Computed values

Formula; Symmetry; Method; V/N [Å³ per atom]
ZrRuSb; F-43m; r2SCAN; 21.0
rhombohedral Cr3Mn2MoO8; R-3m, no. 166; r2SCAN+U; 11.2